| compound | space group | theory | volume [Å³/atom] |
|---|---|---|---|
| Cs2NaErCl6 | Fm-3m | r2SCAN+rVV10 | 29.6 |